{"formula": "rock-salt YTe", "case": "(100) face", "xc": "r2SCAN+rVV10", "work function φ [eV]": 3.3}
{"formula": "Mo1 Rh2", "sg": "Pnma", "case": "(010) face", "xc": "r²SCAN", "work function φ [eV]": 4.9}
{"formula": "Sr17ScCu18P18", "sg": "P-3m1", "case": "(10-10) surface", "xc": "r²SCAN", "work function φ [eV]": 3.0}
{"formula": "Ge3 Rh1 Sm2", "sg": "P6/mmm", "case": "(10-11) face", "xc": "r²SCAN", "work function φ [eV]": 3.3}
{"formula": "ordered Hf0.75Zr0.25N", "sg": "P63/mmc", "case": "(10-10) face", "xc": "GGA-PBEsol", "work function φ [eV]": 2.8}
{"formula": "Sn2 Zr3", "sg": "P4/mbm", "case": "(111) face", "xc": "r²SCAN", "work function φ [eV]": 4.1}
{"formula": "Hg1 Se2 Y4", "sg": "Cmcm", "case": "(130) face", "xc": "r2SCAN+rVV10", "work function φ [eV]": 3.3}
{"formula": "Er1 Fe9 Zr2", "sg": "R-3m", "case": "(11-26) face", "xc": "r²SCAN", "work function φ [eV]": 3.9}
{"formula": "Ac4 La1 Pt4", "sg": "C2/m", "case": "(101) face", "xc": "r²SCAN", "work function φ [eV]": 2.9}
{"formula": "rock-salt HgPo", "case": "(100) face", "xc": "r²SCAN", "work function φ [eV]": 4.8}
{"formula": "Bi1 In2 Te1", "sg": "R-3m", "case": "(10-14) face", "xc": "RPBE", "work function φ [eV]": 4.2}
{"formula": "NiAs-type PtBi", "case": "(20-21) face", "xc": "r²SCAN", "work function φ [eV]": 4.4}
{"formula": "alpha-Ta2C", "sg": "P-3m1", "case": "(0001) face", "xc": "GGA-PBEsol", "work function φ [eV]": 4.9}
{"formula": "Ho5Tl3", "sg": "I4/mcm", "case": "(112) surface", "xc": "r²SCAN", "work function φ [eV]": 3.0}
{"formula": "Co2 Fe7 Lu3", "sg": "R-3m", "case": "(11-26) face", "xc": "r²SCAN", "work function φ [eV]": 3.7}
{"formula": "Hf3CuGa3", "sg": "C2/m", "case": "(20-1) surface", "xc": "r²SCAN", "work function φ [eV]": 3.6}